* Hf2Ti4Au3C3 in C2/c: r²SCAN field gradient Vzz (Hf) 6.16 ×10²¹ V/m², field gradient's asymmetry (Hf) 0.19, quadrupole coupling size (Hf) 502 MHz, highest NQR line (Hf) 107 MHz